formula  space group  case  theory  result
GaAlInP2As  Cm  P-site Ge (Ge_{P}) (next to 2 Al and 2 Ga), on 1 of 12 sublattice sites  r²SCAN  a-axis lattice constant 17.59 angstrom; b-axis length 4.006 angstrom; lattice constant c 8.054 angstrom; doped-site bond distance d_avg, averaged over the 4 nearest neighbours 2.458 angstrom; change in cell volume per atom 0.699 %
ordered Sc0.6Al0.4N  R-3m  Sc-site Hf (Hf_{Sc}) (site 1 of 2), x_Hf = 11.1%  GGA-PBE  a-axis lattice constant 3.085 angstrom; lattice constant c 37.56 angstrom; doped-site bond distance d_avg, averaged over the 6 nearest neighbours 2.201 angstrom; change in cell volume per atom 0.132 %